Simulation summary

| Compound | Space group | Case | Theory | Remark | Result |
|---|---|---|---|---|---|
| delta-Pd2Al3 | P-3m1 | - | rev-vdW-DF2 | - | N(E) within ~0.4 eV of EF 0.237 states/eV per atom |
| hexagonal Ti₂CSb | P6₃/mmc, no. 194 | - | PBEsol | - | N(E) within ~0.2 eV of EF 0.666 states/eV per atom |
| hexagonal Ni₃Ge | P6₃/mmc, no. 194 | Ge_Ni⁰ defect, supercell of 24 atoms, under nickel-rich conditions | r2SCAN | - | E_form 1.62 eV |
| monoclinic Ru₂Si | C2/m, no. 12 | (001) slab, slab thickness = 16.2 Å | HSE06 | doubtful: it includes the strain energy of another functional's geometry | surface energy γ 2.52 J/m² |
| tetragonal Cu₄Zn₅ | I4/mmm, no. 139 | Cd_Zn defect (next to 6 Cu and 6 Zn), 1/15 substitution | r2SCAN | - | energy of substitution 0.62 eV |
| tetragonal V₄Fe₄Ir₅ | I4/m, no. 87 | (100) slab, slab thickness = 14.1 Å | PBEsol | doubtful | net magnetic moment μ 0.21 Bohr magnetons per atom |
| Ba4As | I4/m | - | PBEsol | - | unit cell dimension a 10.73 Å; c-axis lattice parameter 4.133 Å |
| tetragonal Ti₅AlSb₂ | I4/mcm, no. 140 | (101) slab, slab thickness = 9.2 Å | PBEsol | - | surface energy γ 1.76 J/m² |